DFT results

Task: estimate the r2SCAN+rVV10 result for polar orthorhombic (Pca21) ZrO2 with Ti on 12.5% of the cation sites (stress-free, one quasi-random Zr28Ti4O64 cell, uniform polarization reversal with the polar and spacer layers swapping roles).
Answer: mean distance moved by the anions relative to the cations 0.527 Å and path-averaged Z* per anion -1.97 e

Q: What does RPBE ΔSCF on r2SCAN+rVV10 geometries give for a C atom (in C6H18N3Si; bonded to 3 H and N; C-N 1.48 Å; one of 5 alike) of reacted SiH(NMe2)3 (split into C6H18N3Si (on Ir) and H (on Ir)) on clean (111) surface of iridium (θ = 0.98 nm⁻²) (remark: its lab check passed, but had no case like this; other products may be lower)?
A: The Fermi-referenced C 1s XPS binding energy calibrated to a single measured peak is 285.44 eV.

Task: estimate the HSE06 on r2SCAN+rVV10 geometries result for Gd/Sc co-doped HfO2 (3.12/3.12 cat.%, antipolar o-phase, Pbca) with 1.56% of its O sites vacant for charge balance (zero stress, one Hf30GdScO63 special quasirandom structure (SQS)) (remark: not checked against measurements).
Answer: relative energy with respect to the ferroelectric Pca2_1 phase -10.1 meV per formula unit

Task: estimate the optB88-vdW//rev-vdW-DF2 result for splitting of CH3N(CH2)CH3* into N(CH3)2* and CH2* on Al-terminated γ-TiAl(110) (remark: the same calculation in rev-vdW-DF2 missed its lab check).
Answer: intrinsic activation energy of the surface step, from the adsorbed reactant 0.83 eV

Q: What does harmonic transition-state theory on rev-vdW-DF2 give for the reaction Cu(P(CH3)3)(acac)* → Cu(acac)* + P(CH3)3* on Cu(111) (acac: acetylacetonate) (remark: this method missed its lab check on barriers)?
A: The log10 of the forward rate constant in s⁻¹ at 200 °C is 8.0, the log10 of the forward rate constant in s⁻¹ at 300 °C is 8.7, the log10 of the forward rate constant in s⁻¹ at 400 °C is 9.2, the log10 of the backward rate constant in site⁻¹ s⁻¹ at 300 °C and unit coverages is 8.3 and the reactive sticking coefficient at 300 °C (log10) is 0.0.

Task: estimate the HISS + transition-state theory with r2SCAN prefactors result for interstitial H in amorphous In-Ga-Zn oxide (In:Ga:Zn = 1:3:2) (168-atom sample no. 1) (remark: a learned potential made the glass; the activation energy is too high, to judge by measurements; the highest saddle's energy is only estimated).
Answer: activation energy for defect diffusion (charge +1, 100–400 °C) 1.46 eV and log10 of the pre-exponential factor of the diffusion coefficient in cm²/s, q = +1, from 100 to 400 °C -1.0

Q: What does r2SCAN meta-GGA give for AgRbF3 (space group I4/mcm, #140) (geometry optimized at the r²SCAN level)?
A: The Sharvin conductance per unit area through the (001) plane is 0.269 ×10¹⁵ S/m², the Sharvin conductance per unit area through the (100) plane is 0.192 ×10¹⁵ S/m², the Sharvin conductance per unit area through the (110) plane is 0.177 ×10¹⁵ S/m², the Sharvin conductance per unit area through the (101) plane is 0.230 ×10¹⁵ S/m² and the Sharvin conductance per unit area through the (111) plane is 0.216 ×10¹⁵ S/m².

Task: estimate the r2SCAN+rVV10 result for a free-standing (-111) slab of monoclinic (P21/c) Hf0.5Zr0.5O2 with 2 cation layers (hafnium planes alternating with zirconium planes, each surface having 4 oxygen atom(s) per 44 Å² cell replaced with 2 fluorine atoms apiece) (remark: not checked against measurements; it may have no barrier to the lower form; only metastable).
Answer: mean bond length of F bound to 4 cations (inside the film) 2.41 Å and mean Bader charge of F bound to 4 cations (inside the film) -0.80 e

Q: What does r2SCAN meta-GGA give for an O atom (bonded to 1 Ga and 2 Zn; 3.16 Å from the defect) at interstitial H (charge -1; as H on metal; nearest metals Zn at 1.6 Å, Zn at 1.7 Å, Zn at 3.0 Å, Ga at 3.1 Å and Zn at 3.2 Å) in amorphous InGaZnO4 (remark: not checked against measurements; a learned potential made the glass; usually not the lowest form at this charge; without the cell's charged background, about 0.2 eV higher per unit of positive charge; with the core hole its sign may differ)?
A: The initial-state O 1s core-level binding energy shift relative to the O average in the defect-free film is -0.26 eV and the initial-state O 1s core-level binding energy shift relative to the same atom in the defect-free structure is -0.22 eV.

Q: What does ωB97M-V//ωB97X-D3(BJ) give for the gas-phase silylation MoF6 + Si2H6 → Mo(SiH3)F5 + SiH3F (remark: not checked against measurements)?
A: The ΔH‡ (298 K, singlet path, vs. separated reactants) is 162.0 kJ mol⁻¹.

Q: What does r2SCAN + Boltzmann transport with a constant mean free path give for B2 AgSc (geometry optimized at the r²SCAN level) (remark: this method missed its lab check)?
A: The weak-field ordinary Hall coefficient at 295 K is 0.524 ×10⁻¹⁰ m³/C.

Task: estimate the r2SCAN+rVV10 result for the reaction N-H* + MoO2Cl2 → N-MoO2Cl* + HCl at a full inhibitor layer of CF3C2H4SH (bound by CF3C2H4SH + NH2* → C3H4SF3* + NH3; 3.4 per nm²) on amorphous Si3N4 with 4.3 NH2 and 4.3 NH per nm² (1.16 nm² cell) (remark: an unconfirmed saddle; one patch of a glass that a learned potential made; the slab has a lower form).
Answer: q_Bader of the reacting N atom at the transition state -1.98 e, q_Bader of the reacting H atom at the transition state 0.43 e, q_Bader of the reacting Mo atom at the transition state 2.49 e and q_Bader of the reacting Cl atom at the transition state -0.57 e

Task: estimate the PBEsol on HSE06 geometries result for a vacancy on the Si sublattice paired with interstitial H (V(Si)–H(i)) in zincblende Si0.5Ge0.5 (an ordered alloy, charge 0, spin 1/2, about Cs symmetry, nucleus: Ge with 4 Si at 2.40 to 2.41 Å, 3.96 Å from the atom with the most spin, mean of 2 alike).
Answer: ∫(ρ↑ − ρ↓) dV over the atom's Voronoi cell 0.034 electrons

Task: estimate the ωB97M-V/SMD//B3LYP-D4 with no outer waters result for [Al(HO2)2(H2O)4]⁺ dissolved in water (octahedral, singlet, ligand bound by 2 O, protonated at O ×2; ligand, in any protonation state: peroxide).
Answer: E(HOMO) -9.982 eV, LUMO level (possibly a diffuse orbital) 0.478 eV, solvation free energy (continuum model) -359.5 kJ mol⁻¹ and dipole moment relative to the centre of mass 8.25 D

Q: What does rev-vdW-DF2 give for the reaction RuCp2* → Ru(cyclo[CCHCHCHCH])(Cp)* + H* on Ru(0001) precovered with 10.1 O per nm² (in-plane cell area 1.59 nm²) (remark: the barrier may be too low, as DFT didn't follow the whole path)?
A: The stretched C-H bond length in the TS geometry (bond breaking) is 1.70 Å, the magnitude of the imaginary frequency at the transition state in the rigid-slab approximation is 317 cm⁻¹, the net charge on the adsorbate at the saddle point (Bader partitioning) is 0.44 e and the ZPE correction to E_a,fwd is -0.11 eV.

Q: What does r2SCAN with HSE06 band edges give for Gd on Si's site in 3C-SiC (space group F-43m) (remark: such peaks were too low in GaN; this method missed its lab check on levels)?
A: The photoluminescence peak energy for radiative recombination of a valence-band hole with the defect in charge state -1 is 0.80 eV.

Task: estimate the LAK ΔSCF on r2SCAN geometries result for a Ga atom (neighbours O at 1.89, 1.89 and 1.90 Å; H at 1.57 Å; nearest metal Zn at 2.97 Å; 1.57 Å from the defect) at an O vacancy holding two H (charge +2; as one H on metal and a hydroxyl; the missing O was bonded to 3 In and 1 Ga; nearest metals Ga at 1.8 Å, In at 2.3 Å, In at 2.5 Å, In at 2.5 Å and Ga at 3.6 Å) in amorphous oxide with a metal composition of In:Ga:Zn = 2:1:2 (remark: not checked against measurements; a learned potential made the glass; without the cell's charged background, about 0.2 eV higher per unit of positive charge).
Answer: E_B(Ga 2p) − ⟨E_B(Ga 2p, defect-free film)⟩ 0.37 eV

Task: estimate the HSE06 + a hydrogenic model with r2SCAN's band mass result for a Sn dopant on an Al site (SnAl) in rhombohedral lanthanum aluminium oxide (space group R-3c, #167) (remark: r2SCAN misplaces the host's 4f levels; the host's gap may be too narrow; this method missed its lab check).
Answer: E(0/+1) - E_VBM 5.41 eV and E_CBM - E(0/+1) 0.01 eV

Task: estimate the HSE06 + Boltzmann transport with a constant mean free path result for PdLaP (space group P63/mmc, #194) (geometry optimized at the r²SCAN level) (remark: not checked against measurements).
Answer: Δρ_⊥/ρ_0 (orbital, averaged over three axes, Bλ = 100 T·nm) 1.2 %, Δρ_⊥/ρ_0 (orbital, averaged over three axes, Bλ = 1000 T·nm) 92 %, longitudinal orbital magnetoresistance Δρ/ρ at Bℓ = 100 T nm, averaged over three axes 0.031 % and longitudinal orbital magnetoresistance Δρ/ρ at Bℓ = 1000 T nm, averaged over three axes 0.91 %

Task: estimate the r2SCAN+rVV10 result for the etch step HF(g) → F (on 1 Ag) + H (on 3 Ag) (HF breaking its H-F bond) on adsorbate-free Ag(111) (surface area of 1.15 nm² per cell) (remark: not checked against measurements).
Answer: energy barrier from the adsorbed state 1.15 eV, transition-state energy relative to the separated reactants 0.94 eV and energy barrier for the back reaction 0.58 eV

Task: estimate the DFT (PBEsol) result for tetragonal (P42/nmc) Hf0.5Zr0.5O2 with Mn on 9.38% of the cation sites and compensating vacancies on 4.69% of the O sites (stress-free, one quasi-random Zr15Hf14Mn3O61 cell) (remark: the same calculation in r2SCAN+rVV10 missed its lab check; the tetragonal cell is distorted, and is tetragonal only on average; linear only in small fields).
Answer: mean static dielectric constant at fixed strain 36.0, lowest principal clamped static permittivity ε^S 27.9, intermediate principal clamped static permittivity ε^S 31.2 and largest principal static relative permittivity ε^S 48.8

Q: What does rev-vdW-DF2//r2SCAN+rVV10 give for aniline adsorbed on methylated amorphous SiO2 with 2.8 Si-CH3/nm² and 1.4 OH/nm² (model of SiOCH) (A = 1.45 nm² per cell) (remark: not checked against measurements; one patch of a glass that a learned potential made; the slab may have a lower form)?
A: The energy change on adsorption of the intact molecule (negative if bound) is -0.91 eV.

Task: estimate the RPBE at r2SCAN's lattice result for a C dopant on an Al site paired with a Ca dopant on an Al site (CAl–CaAl) in corundum (aluminum(III) oxide) (charge -2, C1 symmetry, local vibrational mode: the highest of 2, mainly a stretch of O-C) (remark: its lab check passed, but had no case like this).
Answer: wave number within the harmonic approximation 1253 cm⁻¹

Q: What does a collision-limit estimate on r2SCAN-D4//PBE0-D3(BJ) give for the gas-phase reaction ZrBr(OMe)3 → ZrBr(OMe)2 + OMe (remark: not checked against measurements)?
A: The log10 of an upper bound on the high-pressure rate constant in s⁻¹ at 200 °C is -30.5, the log10 of an upper bound on the high-pressure rate constant in s⁻¹ at 300 °C is -21.7 and the log10 of an upper bound on the high-pressure rate constant in s⁻¹ at 400 °C is -15.6.

Task: estimate the PBE0-D3(BJ) result for the gas-phase reaction Sr(NEt2)2 → SrH(NEt2) + EtN=CHMe.
Answer: imaginary frequency of the transition state (absolute value) 175 cm⁻¹, TS C-H bond distance (cleaving bond) 2.401 Å, TS Sr-N bond distance (cleaving bond) 2.552 Å and d(Sr-H) of the forming bond in the transition state 2.244 Å

Task: estimate the rev-vdW-DF2 with HSE06 band edges result for a Hf dopant on a Ge site (HfGe) in α-quartz germanium(IV) oxide (space group P3121, #152) (using elemental reference phases for the atomic chemical potentials) (remark: not checked against measurements).
Answer: E_form (E_F at midgap) -4.68 eV and lowest-formation-energy charge state at midgap 0.00 e

Task: estimate the r2SCAN + Boltzmann transport with electron-phonon scattering result for dirhodium phosphide (Rh2P) (space group Fm-3m, #225) (remark: this method missed its lab check on Hall coefficients for a constant mean free path).
Answer: weak-field ordinary Hall coefficient at 295 K 2.39 ×10⁻¹⁰ m³/C and lattice-scattering-limited Hall mobility at 295 K 62 cm² V⁻¹ s⁻¹

Q: What does scalar-relativistic Hartree-Fock give for an isolated pair of neutral Cl and Ir atoms (lowest electronic state found, classical scattering by the repulsive part of the potential, by centre-of-mass energy) (remark: not checked against measurements)?
A: The transport cross section at 100 eV is 4.10 Å², the transport cross section at 300 eV is 2.60 Å², the transport cross section at 1000 eV is 1.42 Å² and the transport cross section at 3000 eV is 0.727 Å².

Q: What does r2SCAN meta-GGA give for GaAs:Bi (F-43m, N_Bi = 3.4×10²⁰ cm⁻³, 1.56% of As sites) (neutral dopants arranged periodically, fixed undoped r2SCAN cell, without spin-orbit interaction) (remark: not checked against measurements)?
A: The relative conduction band velocity at E_F assuming one electron per dopant (doped over undoped, with the dopant-array band-folding correction) is 1, the spectral weight of the unfolded conduction band at the level corresponding to one electron per dopant is 99 %, the site-projected CB weight on Bi (at the filling level for 1 electron/dopant) is 0.4 % and the CB weight on replaced host atom (undoped, at E_F for n = N_dopant) is 0.6 %.

Task: estimate the r2SCAN+rVV10 result for Y_Zr–V_O complex at the 180° (010) domain wall in orthorhombic Pca2_1 ZrO2 (tetragonal distortion in antiphase across a Pbca-like boundary, polar layers not offset, net charge +1, pair at nonpolar parent coordinates (0, 0, 0) and (0.25, -0.25, -0.25), O site of coordination number 3, 54 Å² of boundary per pair) (remark: not checked against measurements; the defect partly reverses its neighbours; the defect changes its form as the wall passes; uncorrected for its images' field, which can attract the wall).
Answer: absolute difference in defect energy between the two domains 0.163 eV

Task: estimate the DFT (PBEsol) result for rock-salt MgO with 2 Be for Mg in 16 formula units (one quasi-random cell, (001) film at -1% biaxial strain, space group P1) (remark: not checked against measurements).
Answer: lowest Γ-point optical phonon frequency (32-atom cell, no LO-TO splitting) 198 cm⁻¹ and highest zone-centre optical phonon frequency in the 32-atom cell without LO-TO splitting 831 cm⁻¹

Q: What does r2SCAN meta-GGA give for a Ga atom (neighbours O at 1.90, 1.91 and 1.91 Å; H at 2.13 Å; nearest metal Ga at 2.96 Å; 1.97 Å from the defect) with the most spin in its sphere at an O vacancy holding one H (charge 0; as H on metal; the missing O was bonded to 3 Ga; nearest metals Ga at 1.8 Å, Ga at 2.0 Å, Ga at 2.2 Å, Ga at 3.2 Å and Ga at 3.3 Å) in amorphous Ga2O3 (remark: not checked against measurements; a learned potential made the glass; this method's Ga and In couplings were 30 to 70% too small in two measured radicals; the isotropic part lacks core polarization; this form is never the stable one in HSE06)?
A: The isotropic hyperfine parameter for ⁶⁹Ga is 4523 MHz, the smallest-magnitude principal component of the ⁶⁹Ga HFC tensor is 4452 MHz, the ⁶⁹Ga hyperfine tensor eigenvalue of second-largest magnitude is 4452 MHz and the largest-magnitude ⁶⁹Ga A-tensor principal component is 4665 MHz.